Computed values

Formula & Symmetry & Case & Theory & Remark & Result & experiment \\
\hline
SnSi₉ & R3m & - & PET-MAD-S 1.6 (machine-learned potential) & - & lowest optical phonon at the zone centre (negative if imaginary) 56.35 cm⁻¹ & - \\
CSi₂N₄ & P2₁/m & +2% uniaxial strain along [010] & PBEsol & doubtful & lowest optical phonon at the zone centre (negative if imaginary) -255.4 cm⁻¹ & - \\
β-cristobalite SiO₂ & Fd-3m & +1.2% uniaxial strain along [111] & Vashishta (force field) & - & lowest optical phonon at the zone centre (negative if imaginary) -151.2 cm⁻¹ & - \\
MoSSe & - & sheet & Stillinger-Weber (force field) & - & lowest optical phonon at the zone centre (negative if imaginary) 201.6 cm⁻¹ & - \\
FePd₃ & Pmmm & - & EAM (force field) & - & lowest optical phonon at the zone centre (negative if imaginary) 90.69 cm⁻¹ & - \\
Al3P2As & P3m1 & +0.5% uniaxial strain along [0001] & PBE & - & lowest optical phonon at the zone centre (negative if imaginary) 53.91 cm⁻¹; mean electronic relative permittivity 8.600 & - \\
GaAlP₂ & P3m1 & - & PET-OMAD-S (machine-learned potential) & - & lowest optical phonon at the zone centre (negative if imaginary) 82.06 cm⁻¹ & - \\
Hf₄VCN₄ & R3m & - & SevenNet-l3i5 (machine-learned potential) & - & lowest optical phonon at the zone centre (negative if imaginary) 61.81 cm⁻¹ & - \\
full-Heusler TiFe₂Sn & - & -1.6% biaxial strain in the (001) plane & PET-OMat-S (machine-learned potential) & - & lowest optical phonon at the zone centre (negative if imaginary) 219.2 cm⁻¹ & - \\
rock-salt ScN & Fm-3m & +1.5% biaxial strain in the (001) plane & PET-OMat-S (machine-learned potential) & - & lowest optical phonon at the zone centre (negative if imaginary) 223.9 cm⁻¹ & - \\
SnMgSe2 & R-3m & - & PBEsol & - & lowest optical phonon at the zone centre (negative if imaginary) 69.16 cm⁻¹ & - \\
In₂PAs & P-4m2 & - & GFN1-xTB (tight binding) & - & lowest optical phonon at the zone centre (negative if imaginary) 33.24 cm⁻¹ & - \\
Th2Cu & I4/mcm & - & PBEsol & - & lowest optical phonon at the zone centre (negative if imaginary) 35.70 cm⁻¹ & - \\
TiW & Pm-3m & +2.4% uniaxial strain along [111], other dimensions held & r2SCAN & - & lowest optical phonon at the zone centre (negative if imaginary) 234.4 cm⁻¹ & - \\
ScGaO₃ & Cm & on the lattice of ScAlO3 & r2SCAN & - & lowest optical phonon at the zone centre (negative if imaginary) 66.02 cm⁻¹; mean electronic relative permittivity 4.129; long-wavelength refractive index (mean over directions) 2.032 & - \\
Na2CO3 & C2/m & - & PBE & - & lowest optical phonon at the zone centre (negative if imaginary) -81.78 cm⁻¹; mean electronic relative permittivity 2.325; long-wavelength refractive index (mean over directions) 1.525 & refractive index = 1.535 (powder) \\
In₅GaAs₆ & P-4m2 & at 0.5 GPa & PBEsol & - & lowest optical phonon at the zone centre (negative if imaginary) 40.30 cm⁻¹ & - \\
Pb3HfTi2O9 & Cmmm & - & SevenNet-l3i5 (machine-learned potential) & - & lowest optical phonon at the zone centre (negative if imaginary) -195.9 cm⁻¹ & - \\
α-Ti & - & +1.5% uniaxial strain along [1-100] & revPBE & - & lowest optical phonon at the zone centre (negative if imaginary) 135.9 cm⁻¹ & - \\
tetrataenite (NiFe) & - & -0.5% biaxial strain in the (001) plane & EAM (force field) & - & lowest optical phonon at the zone centre (negative if imaginary) 197.8 cm⁻¹ & - \\
hexagonal Na₃Bi & P6₃/mmc & - & SevenNet-0 (machine-learned potential) & - & lowest optical phonon at the zone centre (negative if imaginary) 28.17 cm⁻¹ & - \\
KZnP & P63/mmc & +1% biaxial strain in the (0001) plane & PET-OMat-S+D3(BJ) (machine-learned potential) & - & lowest optical phonon at the zone centre (negative if imaginary) 61.42 cm⁻¹ & - \\
2H-CuInO₂ & P6₃/mmc & -2.4% biaxial strain in the (0001) plane & PBEsol & - & lowest optical phonon at the zone centre (negative if imaginary) 36.77 cm⁻¹ & - \\
ScInN2 & R-3m & +2.4% uniaxial strain along [1-100] & PET-MAD-S 1.6+D3(BJ) (machine-learned potential) & - & lowest optical phonon at the zone centre (negative if imaginary) 149.0 cm⁻¹ & - \\
GaAl2PAs2 & I-4m2 & +1% biaxial strain in the (001) plane & PBE+D3(BJ) & - & lowest optical phonon at the zone centre (negative if imaginary) 79.70 cm⁻¹ & - \\
MoS₂ & - & 2D sheet, +3% uniaxial strain along a shortest lattice vector, other dimensions held & r2SCAN & - & lowest optical phonon at the zone centre (negative if imaginary) 276.0 cm⁻¹ & - \\
ZnO & - & +3% biaxial strain in the (0001) plane & WC & - & lowest optical phonon at the zone centre (negative if imaginary) 121.0 cm⁻¹ & - \\
Ba₂TaOsO₆ & P4/mmm & - & MACE-MPA-0 (machine-learned potential) & - & lowest optical phonon at the zone centre (negative if imaginary) 91.53 cm⁻¹ & - \\
InLiO & P4/mmm & -1.6% biaxial strain in the (110) plane & PET-MAD-S 1.6 (machine-learned potential) & - & lowest optical phonon at the zone centre (negative if imaginary) 86.96 cm⁻¹ & - \\
NiSi₂ & Fm-3m & - & PBEsol & - & lowest optical phonon at the zone centre (negative if imaginary) 310.7 cm⁻¹ & - \\
ZnCl2 & - & sheet & PET-MAD-S 1.6 (machine-learned potential) & - & lowest optical phonon at the zone centre (negative if imaginary) 121.4 cm⁻¹ & - \\
WReSe₄ & - & 2D sheet & MACE-MPA-0 (machine-learned potential) & - & lowest optical phonon at the zone centre (negative if imaginary) 91.20 cm⁻¹ & - \\